DFT results

r²SCAN run on SrCa2Pt8Pd in No. 12, neutral platinum on the calcium site, simulation box of 36 atoms finished: average outward displacement of the defect's nearest neighbors = -0.041 Å, max. displacement of host atoms = 0.195 Å
GGA-PBEsol run on Hg6SSe5 in No. 8, neutral selenium vacancy defect (site 4 of 5), simulation box of 24 atoms finished: average outward displacement of the defect's nearest neighbors = -0.381 Å, max. displacement of host atoms = 2.945 Å
r²SCAN run on BaAg2GeS4 in No. 23, neutral silver on the barium site, simulation box of 32 atoms finished: average outward displacement of the defect's nearest neighbors = 0.023 Å, max. displacement of host atoms = 0.411 Å
r²SCAN run on PdCoGe in P-62m, neutral Co-on-Ge antisite (next to 3 Co, 2 Ge and 6 Pd), 27-atom cell (remark: not the ground state) finished: average outward displacement of the defect's nearest neighbors = -0.044 Å, max. displacement of host atoms = 0.189 Å
r²SCAN run on Pt2Ni3CuAl6 in Amm2, neutral Ni-on-Al antisite (next to 6 Al, 2 Cu, 2 Ni and 4 Pt), 24-atom cell finished: average outward displacement of the defect's nearest neighbors = 0.003 Å, max. displacement of host atoms = 0.117 Å
r²SCAN run on Mg3TiRh4 in R-3m, neutral Rh-on-Ti antisite, 32-atom cell finished: average outward displacement of the defect's nearest neighbors = 0.025 Å, max. displacement of host atoms = 0.054 Å
r²SCAN run on MnPd3Ga2 in No. 123, neutral gallium on the manganese site, simulation box of 24 atoms finished: average outward displacement of the defect's nearest neighbors = -0.014 Å, max. displacement of host atoms = 0.068 Å
r²SCAN run on In3NP2 in No. 156, neutral nitrogen vacancy defect (site 2 of 2), simulation box of 36 atoms finished: average outward displacement of the defect's nearest neighbors = 0.149 Å, max. displacement of host atoms = 0.312 Å
GGA-PBEsol run on Sn3Ge3STe5 in No. 1, neutral germanium vacancy defect (next to 2 S and 4 Te), simulation box of 24 atoms finished: average outward displacement of the defect's nearest neighbors = 0.065 Å, max. displacement of host atoms = 0.352 Å
GGA-PBEsol run on In3GaP4 in No. 24, neutral phosphorus vacancy defect (next to 2 Ga and 2 In), simulation box of 32 atoms finished: average outward displacement of the defect's nearest neighbors = -0.122 Å, max. displacement of host atoms = 0.730 Å
r²SCAN run on Sr2YAgSe4 in P2/m, neutral Y-on-Ag antisite, 32-atom cell finished: average outward displacement of the defect's nearest neighbors = -0.067 Å, max. displacement of host atoms = 0.134 Å
r²SCAN run on Y3MoC3 in No. 63, neutral molybdenum vacancy defect, simulation box of 28 atoms finished: average outward displacement of the defect's nearest neighbors = 0.271 Å, max. displacement of host atoms = 0.303 Å
GGA-PBEsol run on SrCr2As2 in I4/mmm, neutral As vacancy, 25-atom cell (remark: not the ground state; doubtful) finished: average outward displacement of the defect's nearest neighbors = -0.270 Å, max. displacement of host atoms = 0.540 Å
r²SCAN run on TiMoSn in I4/mmm, neutral Mo-on-Ti antisite, 30-atom cell finished: average outward displacement of the defect's nearest neighbors = -0.009 Å, max. displacement of host atoms = 0.028 Å
r²SCAN run on Zr2Nb5C3 in No. 166, neutral niobium vacancy defect (site 2 of 3), simulation box of 40 atoms finished: average outward displacement of the defect's nearest neighbors = 0.005 Å, max. displacement of host atoms = 0.107 Å
r²SCAN run on In6Al2N5P3 in No. 8, neutral phosphorus vacancy defect (site 2 of 3), simulation box of 32 atoms finished: average outward displacement of the defect's nearest neighbors = -0.218 Å, max. displacement of host atoms = 0.400 Å
GGA-PBEsol run on GaAl7As4Sb4 in No. 160, neutral antimony vacancy defect (site 2 of 4), simulation box of 48 atoms finished: average outward displacement of the defect's nearest neighbors = -0.696 Å, max. displacement of host atoms = 1.409 Å
r²SCAN run on InCu3O2 in No. 49, neutral copper on the indium site, simulation box of 24 atoms finished: average outward displacement of the defect's nearest neighbors = -0.398 Å, max. displacement of host atoms = 0.436 Å
r²SCAN run on ZrNbO4 in No. 12, neutral zirconium vacancy defect, simulation box of 36 atoms finished: average outward displacement of the defect's nearest neighbors = 0.177 Å, max. displacement of host atoms = 0.435 Å
r²SCAN run on CaPt4Au8 in No. 12, neutral gold on the platinum site, simulation box of 26 atoms finished: average outward displacement of the defect's nearest neighbors = 0.032 Å, max. displacement of host atoms = 0.084 Å
r²SCAN run on Ga2AlNAs2 in No. 8, neutral aluminum vacancy defect, simulation box of 36 atoms (remark: doubtful: the result may have an error that comes from the set-up or the analysis) finished: average outward displacement of the defect's nearest neighbors = 0.281 Å
HSE06 run on K2PdS2 in No. 36, neutral sulfur vacancy defect (site 1 of 2), simulation box of 30 atoms finished: average outward displacement of the defect's nearest neighbors = -0.015 Å, max. displacement of host atoms = 0.137 Å
r²SCAN run on Ir4Rh in No. 166, neutral rhodium on the iridium site (next to 9 Ir and 3 Rh), simulation box of 35 atoms finished: average outward displacement of the defect's nearest neighbors = 0.004 Å, max. displacement of host atoms = 0.007 Å
r²SCAN run on CaPd4Au8 in No. 12, neutral calcium on the palladium site, simulation box of 26 atoms finished: average outward displacement of the defect's nearest neighbors = 0.107 Å, max. displacement of host atoms = 0.310 Å
r2SCAN+D3(BJ) run on InGaSe2 in P3m1, neutral Se vacancy (site 2 of 4), 32-atom cell finished: average outward displacement of the defect's nearest neighbors = -0.251 Å, max. displacement of host atoms = 0.261 Å
GGA-PBEsol run on AuSn4Sb3 in No. 31, neutral tin on the gold site, simulation box of 32 atoms finished: average outward displacement of the defect's nearest neighbors = 0.242 Å, max. displacement of host atoms = 1.909 Å
r²SCAN run on NiPS in No. 29, neutral sulfur vacancy defect, simulation box of 24 atoms finished: average outward displacement of the defect's nearest neighbors = -0.004 Å, max. displacement of host atoms = 0.252 Å
r²SCAN run on Ge7Si4C3 in R3m, neutral Si vacancy (site 2 of 4), 42-atom cell finished: average outward displacement of the defect's nearest neighbors = -0.428 Å, max. displacement of host atoms = 0.448 Å
HSE06 run on RbZn2BO3Br2 in No. 155, neutral bromine vacancy defect, simulation box of 36 atoms finished: average outward displacement of the defect's nearest neighbors = -0.216 Å, max. displacement of host atoms = 0.216 Å
r²SCAN run on Ta4SiC2 in No. 63, neutral tantalum vacancy defect (4-fold site), simulation box of 42 atoms finished: average outward displacement of the defect's nearest neighbors = 0.063 Å, max. displacement of host atoms = 0.086 Å
r²SCAN run on Zr4CuC2N in No. 166, neutral carbon on the nitrogen site, simulation box of 32 atoms finished: average outward displacement of the defect's nearest neighbors = -0.017 Å, max. displacement of host atoms = 0.040 Å
r²SCAN run on Ti6Al2O in No. 225, neutral aluminum vacancy defect, simulation box of 36 atoms finished: average outward displacement of the defect's nearest neighbors = 0.039 Å, max. displacement of host atoms = 0.055 Å